Computed values

Compound & Symmetry & Functional & Result \\
\hline
Pt$_2$IrFe & Fm$\bar{3}$m & r²SCAN & near-Fermi-level density of states (DOS, window half-width ≈ 0.2 eV) 1.031 states/eV per atom; Fermi velocity averaged over the Fermi surface 3.321 10⁵ m/s; DOS spin polarization near E$_F$ -7.63 %; largest atomic spin magnetic moment 3.341 μ_B \\
fluorite-type PtGa$_2$ & Fm$\bar{3}$m & PBE & near-Fermi-level density of states (DOS, window half-width ≈ 0.2 eV) 0.417 states/eV per atom; Fermi velocity averaged over the Fermi surface 9.906 10⁵ m/s \\
Pt6AgIn & P4/mmm & PBEsol & near-Fermi-level density of states (DOS, window half-width ≈ 0.2 eV) 0.880 states/eV per atom \\
cubic Li-Pd-Cd compound LiPd$_2$Cd & Fm$\bar{3}$m & PBE & near-Fermi-level density of states (DOS, window half-width ≈ 0.2 eV) 0.200 states/eV per atom; Fermi velocity averaged over the Fermi surface 9.752 10⁵ m/s \\